{"compound": "BeCdGe2P4", "space_group": "I-4", "method": "hybrid DFT (HSE06)", "κ_lat (a axis, 300 K, HSE06 BTE) [W/(m K)]": 22.88, "κ_lat along the b axis at 300 K from the phonon Boltzmann equation in HSE06 [W/(m K)]": 22.88, "lattice thermal conductivity along the c axis at 300 K (BTE, HSE06) [W/(m K)]": 19.49, "phonon mean free path at 50% cumulative lattice thermal conductivity at 300 K (BTE, HSE06) [nm]": 433.1, "mean lattice contribution to the thermal conductivity at 300 K with all elements monoisotopic (Boltzmann equation, HSE06) [W/(m K)]": 23.68, "fractional four-phonon scattering rate Γ4/Γ_tot of heat-carrying phonons at 300 K from the HSE06 Boltzmann transport equation (BTE) [%]": 6.5}
{"compound": "ZnGa10O16", "space_group": "R3m", "method": "hybrid DFT (HSE06)", "κ_lat (a axis, 300 K, HSE06 BTE) [W/(m K)]": 12.55, "κ_lat along the b axis at 300 K from the phonon Boltzmann equation in HSE06 [W/(m K)]": 12.55, "lattice thermal conductivity along the c axis at 300 K (BTE, HSE06) [W/(m K)]": 12.91, "phonon mean free path at 50% cumulative lattice thermal conductivity at 300 K (BTE, HSE06) [nm]": 95.4, "mean lattice contribution to the thermal conductivity at 300 K with all elements monoisotopic (Boltzmann equation, HSE06) [W/(m K)]": 12.78, "fractional four-phonon scattering rate Γ4/Γ_tot of heat-carrying phonons at 300 K from the HSE06 Boltzmann transport equation (BTE) [%]": 3.8}
{"compound": "CuCrTe2", "space_group": "R3m", "method": "hybrid DFT (HSE06)", "remark": "without scattering by electrons or spins, k-mesh untested; metallic, and in good metals electrons carry most of the heat; the lattice part leaves out scattering by electrons, so may be too high", "κ_lat (a axis, 300 K, HSE06 BTE) [W/(m K)]": 3.88, "κ_lat along the b axis at 300 K from the phonon Boltzmann equation in HSE06 [W/(m K)]": 3.88, "lattice thermal conductivity along the c axis at 300 K (BTE, HSE06) [W/(m K)]": 2.75, "mean lattice contribution to the thermal conductivity at 300 K with all elements monoisotopic (Boltzmann equation, HSE06) [W/(m K)]": 3.53, "largest eigenvalue of the κl tensor at 300 K (HSE06 + BTE) [W/(m K)]": 3.88}
{"compound": "CuV2O6", "space_group": "P-1", "method": "hybrid DFT (HSE06)", "remark": "without scattering by spins", "κ_lat (a axis, 300 K, HSE06 BTE) [W/(m K)]": 5.55, "κ_lat along the b axis at 300 K from the phonon Boltzmann equation in HSE06 [W/(m K)]": 4.05, "lattice thermal conductivity along the c axis at 300 K (BTE, HSE06) [W/(m K)]": 3.51, "mean lattice contribution to the thermal conductivity at 300 K with all elements monoisotopic (Boltzmann equation, HSE06) [W/(m K)]": 4.17, "largest eigenvalue of the κl tensor at 300 K (HSE06 + BTE) [W/(m K)]": 5.83}
{"compound": "Cu2ZnIn2S5", "space_group": "Cm", "method": "hybrid DFT (HSE06)", "κ_lat (a axis, 300 K, HSE06 BTE) [W/(m K)]": 7.80, "κ_lat along the b axis at 300 K from the phonon Boltzmann equation in HSE06 [W/(m K)]": 8.27, "lattice thermal conductivity along the c axis at 300 K (BTE, HSE06) [W/(m K)]": 7.49, "phonon mean free path at 50% cumulative lattice thermal conductivity at 300 K (BTE, HSE06) [nm]": 197.2, "mean lattice contribution to the thermal conductivity at 300 K with all elements monoisotopic (Boltzmann equation, HSE06) [W/(m K)]": 7.89, "fractional four-phonon scattering rate Γ4/Γ_tot of heat-carrying phonons at 300 K from the HSE06 Boltzmann transport equation (BTE) [%]": 17.9}
{"compound": "Ca3GaN3", "space_group": "P63/m", "method": "hybrid DFT (HSE06)", "κ_lat (a axis, 300 K, HSE06 BTE) [W/(m K)]": 6.76, "κ_lat along the b axis at 300 K from the phonon Boltzmann equation in HSE06 [W/(m K)]": 6.76, "lattice thermal conductivity along the c axis at 300 K (BTE, HSE06) [W/(m K)]": 8.42, "phonon mean free path at 50% cumulative lattice thermal conductivity at 300 K (BTE, HSE06) [nm]": 47.4, "mean lattice contribution to the thermal conductivity at 300 K with all elements monoisotopic (Boltzmann equation, HSE06) [W/(m K)]": 7.40, "fractional four-phonon scattering rate Γ4/Γ_tot of heat-carrying phonons at 300 K from the HSE06 Boltzmann transport equation (BTE) [%]": 3.5}
{"compound": "Ca3InN3", "space_group": "P63/m", "method": "hybrid DFT (HSE06)", "κ_lat (a axis, 300 K, HSE06 BTE) [W/(m K)]": 4.00, "κ_lat along the b axis at 300 K from the phonon Boltzmann equation in HSE06 [W/(m K)]": 4.00, "lattice thermal conductivity along the c axis at 300 K (BTE, HSE06) [W/(m K)]": 5.31, "phonon mean free path at 50% cumulative lattice thermal conductivity at 300 K (BTE, HSE06) [nm]": 42.7, "mean lattice contribution to the thermal conductivity at 300 K with all elements monoisotopic (Boltzmann equation, HSE06) [W/(m K)]": 4.46, "fractional four-phonon scattering rate Γ4/Γ_tot of heat-carrying phonons at 300 K from the HSE06 Boltzmann transport equation (BTE) [%]": 7.4}
{"compound": "kesterite Ag2ZnSnTe4", "method": "hybrid DFT (HSE06)", "κ_lat (a axis, 300 K, HSE06 BTE) [W/(m K)]": 1.88, "κ_lat along the b axis at 300 K from the phonon Boltzmann equation in HSE06 [W/(m K)]": 1.88, "lattice thermal conductivity along the c axis at 300 K (BTE, HSE06) [W/(m K)]": 1.83, "phonon mean free path at 50% cumulative lattice thermal conductivity at 300 K (BTE, HSE06) [nm]": 114.9, "mean lattice contribution to the thermal conductivity at 300 K with all elements monoisotopic (Boltzmann equation, HSE06) [W/(m K)]": 1.87, "fractional four-phonon scattering rate Γ4/Γ_tot of heat-carrying phonons at 300 K from the HSE06 Boltzmann transport equation (BTE) [%]": 24.0}
{"compound": "α-TeO2", "space_group": "P41212", "method": "hybrid DFT (HSE06)", "κ_lat (a axis, 300 K, HSE06 BTE) [W/(m K)]": 3.10, "κ_lat along the b axis at 300 K from the phonon Boltzmann equation in HSE06 [W/(m K)]": 3.10, "lattice thermal conductivity along the c axis at 300 K (BTE, HSE06) [W/(m K)]": 3.27, "phonon mean free path at 50% cumulative lattice thermal conductivity at 300 K (BTE, HSE06) [nm]": 19.5, "mean lattice contribution to the thermal conductivity at 300 K with all elements monoisotopic (Boltzmann equation, HSE06) [W/(m K)]": 3.17, "fractional four-phonon scattering rate Γ4/Γ_tot of heat-carrying phonons at 300 K from the HSE06 Boltzmann transport equation (BTE) [%]": 7.8, "lab value": "thermal conductivity 3 W/(m K) (paratellurite, in the basal plane), thermal conductivity 3 W/(m K) (paratellurite, single crystal)"}
{"compound": "BaTiN2", "space_group": "P4/nmm", "method": "hybrid DFT (HSE06)", "κ_lat (a axis, 300 K, HSE06 BTE) [W/(m K)]": 10.64, "κ_lat along the b axis at 300 K from the phonon Boltzmann equation in HSE06 [W/(m K)]": 10.64, "lattice thermal conductivity along the c axis at 300 K (BTE, HSE06) [W/(m K)]": 6.73, "phonon mean free path at 50% cumulative lattice thermal conductivity at 300 K (BTE, HSE06) [nm]": 30.6, "mean lattice contribution to the thermal conductivity at 300 K with all elements monoisotopic (Boltzmann equation, HSE06) [W/(m K)]": 9.41, "fractional four-phonon scattering rate Γ4/Γ_tot of heat-carrying phonons at 300 K from the HSE06 Boltzmann transport equation (BTE) [%]": 5.7}
{"compound": "Al5O6(BO3)", "space_group": "Cmc21", "method": "hybrid DFT (HSE06)", "κ_lat (a axis, 300 K, HSE06 BTE) [W/(m K)]": 11.66, "κ_lat along the b axis at 300 K from the phonon Boltzmann equation in HSE06 [W/(m K)]": 6.88, "lattice thermal conductivity along the c axis at 300 K (BTE, HSE06) [W/(m K)]": 9.56, "phonon mean free path at 50% cumulative lattice thermal conductivity at 300 K (BTE, HSE06) [nm]": 65.5, "mean lattice contribution to the thermal conductivity at 300 K with all elements monoisotopic (Boltzmann equation, HSE06) [W/(m K)]": 9.39, "fractional four-phonon scattering rate Γ4/Γ_tot of heat-carrying phonons at 300 K from the HSE06 Boltzmann transport equation (BTE) [%]": 9.4, "lab value": "thermal conductivity 4.96 W/(m K) (ceramic, 298 K, 99% dense)"}
{"compound": "Ruddlesden-Popper Ba2SnO4", "space_group": "I4/mmm", "method": "hybrid DFT (HSE06)", "κ_lat (a axis, 300 K, HSE06 BTE) [W/(m K)]": 5.83, "κ_lat along the b axis at 300 K from the phonon Boltzmann equation in HSE06 [W/(m K)]": 5.83, "lattice thermal conductivity along the c axis at 300 K (BTE, HSE06) [W/(m K)]": 4.30, "phonon mean free path at 50% cumulative lattice thermal conductivity at 300 K (BTE, HSE06) [nm]": 34.6, "mean lattice contribution to the thermal conductivity at 300 K with all elements monoisotopic (Boltzmann equation, HSE06) [W/(m K)]": 5.34, "fractional four-phonon scattering rate Γ4/Γ_tot of heat-carrying phonons at 300 K from the HSE06 Boltzmann transport equation (BTE) [%]": 10.0}